Computed values

binary-encounter-Bethe (BEB) theory on Hartree-Fock orbitals with an ωB97M-V threshold gives gaseous PtCl2(tmeda) (name: dichloro(tetramethylethylenediamine)platinum) (remark: not checked against measurements) a σ$_{max}$ (total electron-impact ionization) of 32.3 Å² and an electron impact energy at maximum σ$_{ion}$ of 76 eV.
binary-encounter-Bethe (BEB) theory on G0W0 levels//ωB97X-D3(BJ) gives gaseous ScCl3(SMe2) (name: trichloro(dimethyl sulfide)scandium) (remark: not checked against measurements) a σ$_{max}$ (total electron-impact ionization) of 23.6 Å² and an electron impact energy at maximum σ$_{ion}$ of 69 eV.
binary-encounter-Bethe (BEB) theory on G0W0 levels//ωB97X-D3(BJ) predicts that gaseous In(OH)2 (name: dihydroxoindium) (remark: this method missed its lab check) has a σ$_{max}$ (total electron-impact ionization) of 8.71 Å².
binary-encounter-Bethe (BEB) theory on Hartree-Fock orbitals with an ωB97M-V threshold gives gaseous PO2(OH) (name: hydroxodioxophosphorus) (remark: this method missed its lab check) a σ$_{max}$ (total electron-impact ionization) of 6.37 Å².
binary-encounter-Bethe (BEB) theory on Hartree-Fock orbitals with an ωB97M-V threshold predicts that gaseous ZnH(tBu) (name: (tert-butyl)hydridozinc) (remark: this method missed its lab check) has a σ$_{max}$ (total electron-impact ionization) of 14.1 Å².
binary-encounter-Bethe (BEB) theory on G0W0 levels//ωB97X-D3(BJ) predicts that gaseous YCl2(OtBu) (name: (tert-butoxo)dichloroyttrium) (remark: not checked against measurements) has a σ$_{max}$ (total electron-impact ionization) of 24.5 Å² and an electron impact energy at maximum σ$_{ion}$ of 72 eV.
binary-encounter-Bethe (BEB) theory on Hartree-Fock orbitals with an ωB97M-V threshold predicts that gaseous GeCl4(NHMe2) (name: tetrachloro(dimethylamine)germanium) (remark: this method missed its lab check) has a σ$_{max}$ (total electron-impact ionization) of 22.7 Å².
binary-encounter-Bethe (BEB) theory on Hartree-Fock orbitals with an ωB97M-V threshold predicts that gaseous Si(CF3)2 (name: bis(trifluoromethyl)silicon) (remark: this method missed its lab check) has a σ$_{max}$ (total electron-impact ionization) of 10.8 Å².
binary-encounter-Bethe (BEB) theory on G0W0 levels//ωB97X-D3(BJ) predicts that gaseous CoF4 (name: cobalt tetrafluoride) (remark: not checked against measurements) has a σ$_{max}$ (total electron-impact ionization) of 7.87 Å² and an electron impact energy at maximum σ$_{ion}$ of 124 eV.
binary-encounter-Bethe (BEB) theory on G0W0 levels//ωB97X-D3(BJ) gives gaseous InMePh (name: methyl(phenyl)indium) (remark: this method missed its lab check) a σ$_{max}$ (total electron-impact ionization) of 22.6 Å².
binary-encounter-Bethe (BEB) theory on G0W0 levels//ωB97X-D3(BJ) predicts that gaseous Rh(acac)(chd) (name: (acetylacetonato)(1,3-cyclohexadiene)rhodium) (remark: not checked against measurements) has a σ$_{max}$ (total electron-impact ionization) of 39.8 Å² and an electron impact energy at maximum σ$_{ion}$ of 74 eV.
binary-encounter-Bethe (BEB) theory on G0W0 levels//ωB97X-D3(BJ) gives gaseous OSiMe3 (name: trimethylsiloxyl radical) (remark: this method missed its lab check) a σ$_{max}$ (total electron-impact ionization) of 14.0 Å².
binary-encounter-Bethe (BEB) theory on Hartree-Fock orbitals with an ωB97M-V threshold gives gaseous GeCpMe3 (name: (cyclopentadienyl)trimethylgermane) (remark: this method missed its lab check) a σ$_{max}$ (total electron-impact ionization) of 23.2 Å².
binary-encounter-Bethe (BEB) theory on Hartree-Fock orbitals with an ωB97M-V threshold gives gaseous Se(OH) (name: hydroxoselenium) (remark: this method missed its lab check) a σ$_{max}$ (total electron-impact ionization) of 5.68 Å².
binary-encounter-Bethe (BEB) theory on G0W0 levels//ωB97X-D3(BJ) predicts that gaseous AlMe2(tBu) (name: (tert-butyl)dimethylaluminium) (remark: this method missed its lab check) has a σ$_{max}$ (total electron-impact ionization) of 22.1 Å².
binary-encounter-Bethe (BEB) theory on G0W0 levels//ωB97X-D3(BJ) gives gaseous TaO(NH2)3 (name: triamidooxotantalum) (remark: not checked against measurements) a σ$_{max}$ (total electron-impact ionization) of 15.1 Å² and an electron impact energy at maximum σ$_{ion}$ of 78 eV.
binary-encounter-Bethe (BEB) theory on G0W0 levels//ωB97X-D3(BJ) predicts that gaseous InCl2(iPr-amd) (name: dichloro(N,N'-diisopropylacetamidinato)indium) (remark: this method missed its lab check) has a σ$_{max}$ (total electron-impact ionization) of 37.1 Å².
binary-encounter-Bethe (BEB) theory on G0W0 levels//ωB97X-D3(BJ) predicts that gaseous In(allyl) (name: (allyl)indium) (remark: this method missed its lab check; a structure keeps a stray imaginary mode) has a σ$_{max}$ (total electron-impact ionization) of 13.4 Å².
binary-encounter-Bethe (BEB) theory on G0W0 levels//ωB97X-D3(BJ) predicts that gaseous WCl4(OH) (name: tetrachloro(hydroxo)tungsten) (remark: not checked against measurements) has a σ$_{max}$ (total electron-impact ionization) of 20.4 Å² and an electron impact energy at maximum σ$_{ion}$ of 72 eV.
binary-encounter-Bethe (BEB) theory on G0W0 levels//ωB97X-D3(BJ) predicts that gaseous Sn(SiMe3)Cl3 (name: trichloro(trimethylsilyl)tin) (remark: this method missed its lab check) has a σ$_{max}$ (total electron-impact ionization) of 26.8 Å².
binary-encounter-Bethe (BEB) theory on G0W0 levels//ωB97X-D3(BJ) gives gaseous YHCl2 (name: dichlorohydridoyttrium) (remark: not checked against measurements) a σ$_{max}$ (total electron-impact ionization) of 12.1 Å² and an electron impact energy at maximum σ$_{ion}$ of 66 eV.
binary-encounter-Bethe (BEB) theory on G0W0 levels//ωB97X-D3(BJ) gives gaseous WH2Cl (name: chlorodihydridotungsten) (remark: not checked against measurements) a σ$_{max}$ (total electron-impact ionization) of 10.5 Å² and an electron impact energy at maximum σ$_{ion}$ of 64 eV.
binary-encounter-Bethe (BEB) theory on G0W0 levels//ωB97X-D3(BJ) gives gaseous RuF2(OH) (name: difluoro(hydroxo)ruthenium) (remark: not checked against measurements) a σ$_{max}$ (total electron-impact ionization) of 9.79 Å² and an electron impact energy at maximum σ$_{ion}$ of 99 eV.
binary-encounter-Bethe (BEB) theory on G0W0 levels//ωB97X-D3(BJ) gives gaseous Si(CH2tBu)F3 (name: trifluoro(neopentyl)silane) (remark: this method missed its lab check) a σ$_{max}$ (total electron-impact ionization) of 19.2 Å².
binary-encounter-Bethe (BEB) theory on G0W0 levels//ωB97X-D3(BJ) gives gaseous SiHCl2I (name: dichloroiodosilane) (remark: this method missed its lab check) a σ$_{max}$ (total electron-impact ionization) of 15.2 Å².
binary-encounter-Bethe (BEB) theory on Hartree-Fock orbitals with an ωB97M-V threshold predicts that gaseous SiClBrI2 (name: bromochlorodiiodosilane) (remark: this method missed its lab check) has a σ$_{max}$ (total electron-impact ionization) of 19.2 Å².
binary-encounter-Bethe (BEB) theory on G0W0 levels//ωB97X-D3(BJ) predicts that gaseous YCl3(AsH3) (name: (arsine)trichloroyttrium) (remark: not checked against measurements) has a σ$_{max}$ (total electron-impact ionization) of 20.0 Å² and an electron impact energy at maximum σ$_{ion}$ of 65 eV.
binary-encounter-Bethe (BEB) theory on G0W0 levels//ωB97X-D3(BJ) gives gaseous TiCp(NMe2)3 (name: (cyclopentadienyl)tris(dimethylamido)titanium) (remark: not checked against measurements) a σ$_{max}$ (total electron-impact ionization) of 43.9 Å² and an electron impact energy at maximum σ$_{ion}$ of 72 eV.
binary-encounter-Bethe (BEB) theory on Hartree-Fock orbitals with an ωB97M-V threshold predicts that gaseous GaH3 (name: gallium trihydride) (remark: this method missed its lab check) has a σ$_{max}$ (total electron-impact ionization) of 4.51 Å².
binary-encounter-Bethe (BEB) theory on G0W0 levels//ωB97X-D3(BJ) gives gaseous MoH (name: molybdenum monohydride) (remark: not checked against measurements) a σ$_{max}$ (total electron-impact ionization) of 7.72 Å² and an electron impact energy at maximum σ$_{ion}$ of 57 eV.
binary-encounter-Bethe (BEB) theory on G0W0 levels//ωB97X-D3(BJ) predicts that gaseous Nb(OH)3 (name: trihydroxoniobium) (remark: not checked against measurements; a ground state's spin is unsure) has a σ$_{max}$ (total electron-impact ionization) of 12.5 Å² and an electron impact energy at maximum σ$_{ion}$ of 78 eV.
binary-encounter-Bethe (BEB) theory on G0W0 levels//ωB97X-D3(BJ) predicts that gaseous MnI (name: manganese monoiodide) (remark: not checked against measurements) has a σ$_{max}$ (total electron-impact ionization) of 10.0 Å² and an electron impact energy at maximum σ$_{ion}$ of 53 eV.